First-principles data

r²SCAN+rVV10 gives ordered LiIn0.25Ga0.75Te2 (P-4, tetragonal) a bulk modulus of 30 GPa. DFT-HSE06 gives BeSe (beryllium selenide) (P63/mmc, hexagonal) a heat of formation of -0.39 eV per atom. DFT-r2SCAN predicts that the (110) surface of FeSe2 (Pa-3) (no spin) has a surface formation energy of 1.25 J/m². DFT-HSE06 predicts that Ra2SiO4 (Pnma) (temperature: 300) has a largest principal value of the lattice thermal conductivity tensor at 300 K (HSE06, phonon BTE) of 0.98 W/m-K, a HSE06-BTE average κ_lat at 300 K with no isotope scattering of 0.86 W/m-K, a four-phonon scattering fraction for heat-carrying phonons at 300 K (BTE, HSE06) of 20.3 %, a thermal-conductivity-weighted median phonon mean free path at 300 K from HSE06 BTE calculations of 8.3 nm, a phonon thermal conductivity along a at 300 K from the BTE with HSE06 force constants of 0.98 W/m-K and a lattice thermal conductivity along the b axis at 300 K from the Boltzmann transport equation with HSE06 of 0.89 W/m-K. DFT-r2SCAN predicts that a (10-17) slab of Hf3B2C2 (R-3m, rhombohedral) has a WF of 3.98 eV. DFT-PBEsol gives a (105) slab of Nd2BiO2 (I4/mmm, tetragonal) a WF of 3.44 eV. r²SCAN+U predicts that ErBiV2W2O12 (P21, monoclinic) (temperature: 300) (remark: without scattering by spins) has a lattice thermal conductivity along the most conductive direction at 300 K (BTE, r2SCAN+U) of 4.21 W/m-K, an average κ_L at 300 K without isotope scattering (r2SCAN+U, phonon BTE) of 3.34 W/m-K, a r2SCAN+U phonon thermal conductivity in the a direction at 300 K from Boltzmann transport theory of 3.15 W/m-K, a lattice thermal conductivity along the b axis at 300 K (BTE, r2SCAN+U) of 4.21 W/m-K and a κ_ph ∥ c (300 K, BTE, r2SCAN with Hubbard U) of 2.64 W/m-K. Boltzmann equation in PET-MAD, on a structure that the potential relaxed and DFT didn't gives La4BiO4I (P4/mmm) (temperature: 300) a mean phonon thermal conductivity κ_ph at 300 K from the Peierls-Boltzmann equation with a learned interatomic potential of 4.23 W/m-K, a lattice contribution to the thermal conductivity at 300 K, maximum over all directions (Boltzmann transport, machine-learnt potential) of 5.92 W/m-K, a phonon thermal conductivity κ_ph in the direction where it is lowest, from the Boltzmann equation with an ML potential at 300 K of 0.86 W/m-K, a κ_L,max/κ_L,min at 300 K (MLIP, BTE) of 6.89, a MLIP-BTE average κ_lat at 300 K with no isotope scattering of 4.24 W/m-K and an average phonon linewidth-to-frequency ratio at 300 K from the Boltzmann transport equation with a machine-learned interatomic potential of 1.60 %. r²SCAN+U predicts that Y4Cu2O7 (C2/m, monoclinic) has a magnetization M of 0.00 μB per atom. DFT-r2SCAN predicts that Li2NdAgBi (P4/nmm, tetragonal) has a decomposition energy (negative if stable) of 32 meV per atom and a density of states at the Fermi level of 0.42 per eV per atom. DFT-r2SCAN predicts that chalcopyrite MgSiP2 (I-42d) has a bulk modulus of 79 GPa. r²SCANh predicts that ordered Cd0.25Zn0.75SiAs2 (P-4, tetragonal) has a static dielectric constant κ of 12.1. Meep, on r²SCAN gives Hf2TaPt6 (Cmcm) (gap: HSE06, wavelength: 365, period: 100, width: 27, height: 150) a WGP ER (λ = 365 nm) of 56.2 dB and an optical transmission through the wire-grid polarizer (WGP) at 365 nm of 65 %. DFT-r2SCAN predicts that LiSc2Al5 (I4/mmm, tetragonal) (spin-orbit: if heavy) has a minimum over directions of the phonon-limited resistivity ρ at 300 K (r2SCAN, with SOC correction if any) of 11.25 μΩ cm, a resistivity along the most resistive direction divided by that along the least resistive (r²SCAN, any spin-orbit correction included) of 1.18, an electrical resistivity due to phonon scattering at 77 K in the Ziman approximation, using r2SCAN with any correction for spin-orbit interaction of 1.10 μΩ cm, a d ln ρ_e-ph/dT at T = 300 K (r2SCAN, SOC-corrected where applicable) of 0.402 % per K, a Drude relaxation time at 300 K (r2SCAN, with any spin-orbit correction) of 18.7 fs and a plasma frequency ω_p (r²SCAN, with any spin-orbit correction) of 4.56 eV. DFT-r2SCAN predicts that BiTa3S6 (P6322, hexagonal) has an atomic volume of 20.8 A^3/atom. r²SCAN+U predicts that MgMnF6 (R-3, rhombohedral) has a bulk modulus of 32 GPa. r²SCAN with the coupling to phonons gives Sc3Zr4Tc16Zn (P3m1, trigonal) a r2SCAN electronic specific heat coefficient γ, including any spin-orbit correction of 97.98 mJ/(mol K²). r²SCAN+rVV10 predicts that Nb2O3F3 (Cm, monoclinic) has a calculated density of 3.77 g cm⁻³, a decomposition energy (negative if stable) of 125 meV per atom and a cohesion energy of 6.12 eV per atom. a photodiode's simulation (drift-diffusion, with HSE06's gap and AMSET on r²SCAN's bands) predicts that ordered Ba1.75Sr0.25BiAlO6 (P-43m, cubic) (wavelength: 580, thickness: 500, diameter: 5, bias: 0, gap: HSE06, bands: semilocal) has a bandwidth (BW) as a photodiode of 24.08 GHz, a QE at 580 nm of 97 %, a bandwidth × quantum efficiency of 23.28 GHz and a saturation photocurrent density of 2059.4 A/cm². DD-RSH-CAM with spin-orbit coupling gives ordered LiMg0.5Zn0.5As (P-4m2, tetragonal) a calculated energy by which the lowest direct gap exceeds the band gap with the DD-RSH-CAM functional of 0.00 eV. DFT-r2SCAN gives a (211) slab of antifluorite diberyllium boride (Fm-3m, cubic) a surface formation energy of 1.72 J/m². DFT-r2SCAN predicts that a (01-12) slab of ReRuOsB6 (P-3m1, trigonal) has a WF of 5.01 eV. HSE06+D3 gives CdI (P63/mmc, hexagonal) a magnetization M of 0.00 μB per atom. r²SCAN+rVV10 predicts that Sr3SnSe2S2 (Cm) has a decomposition energy (negative if stable) of 19 meV per atom.